DFT results

r2SCAN gives BiLi3S3 in R-3, #148 a field gradient Vzz (Li) of -0.032 ×10²¹ V/m², a field gradient's asymmetry (Li) of 0.71, a quadrupole coupling size (Li) of 0.031 MHz, a highest NQR line (Li) of 0.017 MHz, a field gradient Vzz (Bi) of -2.19 ×10²¹ V/m² and a field gradient's asymmetry (Bi) of 0.00.
r2SCAN predicts that Sn2PdLa8 in C2/m, #12 has a field gradient Vzz (Pd) of -1.61 ×10²¹ V/m², a field gradient's asymmetry (Pd) of 0.50, a quadrupole coupling size (Pd) of 25.7 MHz, a highest NQR line (Pd) of 7.37 MHz, a field gradient Vzz (Sn) of 6.09 ×10²¹ V/m² and a field gradient's asymmetry (Sn) of 0.54.
r²SCAN+rVV10 gives VLiRb2S4 in Fddd, #70 a field gradient Vzz (Rb) of 1.84 ×10²¹ V/m², a field gradient's asymmetry (Rb) of 0.07, a quadrupole coupling size (Rb) of 5.94 MHz, a highest NQR line (Rb) of 2.97 MHz, a field gradient Vzz (Li) of -0.052 ×10²¹ V/m² and a field gradient's asymmetry (Li) of 0.44.
r²SCAN+rVV10 gives K2NiCrSe4 in Fddd a field gradient Vzz (K) of 0.56 ×10²¹ V/m², a field gradient's asymmetry (K) of 0.75, a quadrupole coupling size (K) of 0.819 MHz, a highest NQR line (K) of 0.446 MHz, a field gradient Vzz (Ni) of 1.51 ×10²¹ V/m² and a field gradient's asymmetry (Ni) of 0.13.
r2SCAN gives Cu3PtLa2Ge4 in P-4m2, #115 a field gradient Vzz (La) of -1.57 ×10²¹ V/m², a field gradient's asymmetry (La) of 0.58, a quadrupole coupling size (La) of 7.81 MHz and a highest NQR line (La) of 1.62 MHz.
r²SCAN+U predicts that CrMnLiF6 in P-31c, #163 has a field gradient Vzz (Li) of 0.034 ×10²¹ V/m², a field gradient's asymmetry (Li) of 0.00, a quadrupole coupling size (Li) of 0.033 MHz, a highest NQR line (Li) of 0.016 MHz, a field gradient Vzz (Mn) of 3.08 ×10²¹ V/m² and a field gradient's asymmetry (Mn) of 0.00.
r2SCAN predicts that Ga2AuSc3 in P4/mmm, #123 has a field gradient Vzz (Ga) of 0.52 ×10²¹ V/m², a field gradient's asymmetry (Ga) of 0.00, a quadrupole coupling size (Ga) of 2.14 MHz and a highest NQR line (Ga) of 1.07 MHz.
r²SCAN+U gives RbPbMoF6 in Imma a field gradient Vzz (Rb) of -2.29 ×10²¹ V/m², a field gradient's asymmetry (Rb) of 0.98, a quadrupole coupling size (Rb) of 7.38 MHz, a highest NQR line (Rb) of 4.24 MHz, a field gradient Vzz (Pb) of -21.4 ×10²¹ V/m² and a field gradient's asymmetry (Pb) of 0.76.